DFT results

When Sm6Ge2RuS14 (space group P3) is calculated with DFT-PBEsol, the PBEsol energy gap between non-f states at the valency found in the Hubbard-I limit is 1.1 eV.